DFT results

## Fe₃(BO₃)₂ (Pnnm)
r²SCAN+U results
dE_g/dP: -14.2 meV/GPa
calculated slope of E_g versus the natural logarithm of volume: 2.04 eV
calculated direct band gap deformation potential ∂E_g,dir/∂ln V: 1.93 eV
slope of ln(magnetic moment) vs. ln(volume): 0.06
bulk modulus of elasticity: 143 GPa